First-principles data

According to r²SCAN+rVV10, GaSF in Pnnm, orthorhombic has a Ga–F nearest-neighbor distance of 1.77 Å and a Ga–S nearest-neighbor distance of 2.28 Å.
According to DFT-r2SCAN, Al3CoW9C3 in P63/mmc, hexagonal has a W–C nearest-neighbor distance of 2.07 Å and a Co–Al nearest-neighbor distance of 2.47 Å.
According to r²SCAN+rVV10, SnMgCs2S4 in I-4, tetragonal has a Sn–S nearest-neighbor distance of 2.40 Å, a Mg–S nearest-neighbor distance of 2.44 Å and a Cs–S nearest-neighbor distance of 3.40 Å.
At the DFT-HSE06 level, NpOCl4 in I4/m, tetragonal shows a calculated lowest direct bandgap of 2.63 eV.
According to DFT-r2SCAN, In2Fe3S2 in R-3m, rhombohedral has an absorption cross section per unit volume of a small sphere in water from 400 to 700 nm of 18 μm²/μm³ and an absorption cross section per unit volume of a small sphere in water from 700 to 1350 nm of 6.8 μm²/μm³.
According to DFT-r2SCAN, Sn4Zn3AuBa2 in P-4m2, tetragonal has an occupation n_5s per Sn atom of 1.7, a normalized first moment of the occupied Sn 5s projected density of states about E_F of -7.29 eV, an occupation n_5p per Sn atom of 3.5 and a normalized first moment of the occupied Sn 5p projected density of states about E_F of -2.55 eV.
According to DFT-r2SCAN, Al2Ba2KF11 in I4/mmm, tetragonal has an Al–F nearest-neighbor distance of 1.77 Å, a Ba–F nearest-neighbor distance of 2.76 Å and a K–F nearest-neighbor distance of 2.96 Å.
At the DFT-r2SCAN level, SnAlPd5 in P4/mmm, tetragonal shows an enthalpy of formation of -0.56 eV per atom.
According to DFT-r2SCAN, BaIr2GaB in I4mm has an Ir–B nearest-neighbor distance of 2.10 Å, an Ir–Ga nearest-neighbor distance of 2.48 Å and a Ba–Ir nearest-neighbor distance of 3.35 Å.
At the DFT-r2SCAN level, Dy5Si3B in P63/mcm, hexagonal shows a Dy–B nearest-neighbor distance of 2.58 Å and a Dy–Si nearest-neighbor distance of 2.97 Å.
According to r²SCAN+rVV10, YTlNa2Br6 in R3, rhombohedral has a V_zz(Tl) of 5.34 ×10²¹ V/m², a quadrupole asymmetry parameter for thallium of 0.00, a V_zz(Y) of -0.35 ×10²¹ V/m² and a quadrupole asymmetry parameter for yttrium of 0.00.
At the r²SCAN+U level, UIn2Br2Cl4 in C2/m, monoclinic shows an occupation n_5s per In atom of 1.9, a centroid of the occupied In 5s PDOS (E_VBM = 0) of -1.98 eV, an occupation n_5p per In atom of 0.7, an occupation n_6d per U atom of 2.2, an occupation n_5f per U atom of 2.8 and a centroid of the occupied U 5f PDOS (E_VBM = 0) of -0.76 eV.
At the DFT-r2SCAN level, Mg8Sc3 in R-3m, rhombohedral shows an average net Bader charge per Sc atom of 0.48 e and an average net Bader charge per Mg atom of -0.09 e.
At the DFT-r2SCAN level, ScSb2 in Pnma, orthorhombic shows a L* of 80, a CIELAB red-green coordinate a* of -2, a colour coordinate b* of -1 and a CIELAB chroma C* of 2.
At the DFT-r2SCAN level, SrAg6P2 in P4/mmm shows a bulk modulus K of 84 GPa.
According to r²SCAN+rVV10, Gd2TeS2 in P-3m1 has an energy separation to the next valence band of the same spin of 0.25 eV.
At the DFT-HSE06 level, RhSr2LiO6 in Fm-3m, cubic shows a calculated E_gap of 0.00 eV.
According to DFT-r2SCAN, ZnPt5Sc2 in Pbam, orthorhombic has an electronic density of states at the Fermi level N(E_F) of 0.086 per eV per atom.
At the r²SCAN+rVV10 level, Bi5AgTe8 in F-43m, cubic shows an atomic volume of 37.5 Å3/atom.
At the r²SCAN shifted to the HSE06 gap level, NpGaBaO6 in P312, trigonal shows an ordinary-ray index of refraction at a wavelength of 589 nm of 2.14 and an index of refraction along c at a wavelength of 589 nm of 2.02.
According to DFT-r2SCAN, Pt7Ni4Co in P-1, triclinic has an occupation n_3d per Co atom of 7.6, a normalized first moment of the occupied Co 3d projected density of states about E_F of -2.68 eV, an occupation n_3d per Ni atom of 8.7, a normalized first moment of the occupied Ni 3d projected density of states about E_F of -2.10 eV, an occupation n_5d per Pt atom of 9.0 and a normalized first moment of the occupied Pt 5d projected density of states about E_F of -3.72 eV.
According to r²SCAN+rVV10, ordered Ba2Sb0.5P0.5 in P4/mmm, tetragonal has a V_zz(Ba) of -1.45 ×10²¹ V/m², a quadrupole asymmetry parameter for barium of 0.72, a magnitude of e²qQ/h at the Ba site of 8.26 MHz, a highest-frequency Ba NQR line of 4.47 MHz, a V_zz(Sb) of -0.68 ×10²¹ V/m² and a quadrupole asymmetry parameter for antimony of 0.00.
According to DFT-r2SCAN, Rb3GaI6O18 in P-1, triclinic has an enthalpy of formation of -0.83 eV per atom.
At the DFT-r2SCAN level, Sr2Au3InGe4 in P-4m2 shows an occupation n_5d per Au atom of 9.6, a normalized first moment of the occupied Au 5d projected density of states about E_F of -5.24 eV, an occupation n_5s per In atom of 1.1, a normalized first moment of the occupied In 5s projected density of states about E_F of -6.38 eV, an occupation n_5p per In atom of 2.1 and a normalized first moment of the occupied In 5p projected density of states about E_F of -4.48 eV.